Computed values

BEEF-vdW, on RPBE's structures predicts that the (0001) surface of Zr3Al3C5 (space group P63/mmc) (slab: large) has a Cl adsorption energy (BEEF-vdW) of -2.41 eV, an OH adsorption energy (BEEF-vdW) of -1.88 eV and a chlorine adsorption energy minus OH adsorption energy calculated with the BEEF-vdW functional of -0.539 eV.

BEEF-vdW, on RPBE's structures gives the (11-2) surface of Mg7Au2In (space group C2/m) (slab: large) a Cl adsorption energy (BEEF-vdW) of -2.11 eV.

BEEF-vdW, on RPBE's structures gives the (10-10) surface of Na2Ag4In3 (space group P-3m1) (slab: large) (remark: relaxed again into space group C2/m, with a volume 11% larger than its try's) a Cl adsorption energy (BEEF-vdW) of -1.72 eV.

BEEF-vdW, on RPBE's structures gives the (001) face of Hf2Ti3C4 (hafnium titanium carbide) (space group C2/m) a Cl adsorption energy (BEEF-vdW) of -3.36 eV.